With DFT-HSE06, we obtain for V_As near the interface of Al2O3 with cation-terminated In0.5Ga0.5As(001) (within the In0.5Ga0.5As layer, 7.9 Å from its lower (001) face (cation-terminated) adjoining Al2O3 at interface 2, first shell 2 Ga + 2 In) (remark: one site in one model; one charge is only metastable; this method missed its lab check) an ε(+3/+2) − E_VBM, In0.5Ga0.5As of -0.02 eV, an Ec − E(+3/+2), In0.5Ga0.5As of 0.54 eV, an ε(+3/+2) − E_VBM, a-Al2O3 of 1.86 eV, a CTL (+3/+2) depth below the a-Al2O3 CBM of 3.58 eV, an ε(+3/+1) − E_VBM, In0.5Ga0.5As of -0.31 eV and an Ec − E(+3/+1), In0.5Ga0.5As of 0.83 eV.